Calculated properties

According to LAK, La2YAl3O9 [Cmmm] (remark: doubtful: it includes the strain energy of another functional's geometry) has an E_form of -3.61 eV per atom.

According to DFT-PBE, HfZrC2 [P4/mmm] has an E_form of -0.96 eV per atom.

At the DFT-PBEsol level, ordered Ta0.5Nb0.5Al3 [Cmmm] shows an E_form of -0.38 eV per atom.

At the DFT (LDA) level, AlSiGeTaO8 [I-4m2] shows an E_form of -2.80 eV per atom.